{"formula": "Fe2KSe2", "sg": "I4/mmm, no. 139", "xc": "revTPSS", "formation energy [eV/atom]": -0.5}
{"formula": "Mg4Au3Ge", "sg": "R-3m", "xc": "HSE06 hybrid DFT", "remark": "doubtful: it includes the strain energy of another functional's geometry", "formation energy [eV/atom]": -0.4}